Computed values

formula; space group; case; theory; result
Ba2Y2Ge2O; I4/mmm, tetragonal; (100) face, film 7.0 angstroms in thickness; PBEsol; calculated band gap 0.00 eV
Ti2ZnSn; P4/mmm, tetragonal; Pb_{Sn} defect, 1/8 substitution; HSE06; energy of substitution 0.78 eV
Sr3PdP4; Immm; -; HSE06; N(E) within ~0.2 eV of E_F 0.072 states/eV per atom
ordered Sn0.4375Ge0.375Si0.1875; Pm, monoclinic; Pb_{Sn} defect (site 1 of 7), 1/14 substitution; r2SCAN+rVV10; energy of substitution 0.55 eV
BaScAuS3; P21/m; (010) surface, 5.9 Å film; HSE06; "⟨d_NN⟩ 2.513 Å; vertical distance between the film's topmost and bottommost nuclei 4.881 Å; shortest interatomic distance 2.326 Å"
Ti2C; P-3m1; (10-10) surface, 10.5 Å film; HSE06; work function Φ 2.50 eV
In4GeS3; I4/mmm, tetragonal; (100) face, film 5.6 angstroms in thickness; BEEF-vdW; calculated band gap 0.00 eV
CuTi2Sb3; P-4m2, tetragonal; As_{Sb} defect (5-fold site), 1/12 substitution; r2SCAN; energy of substitution -0.40 eV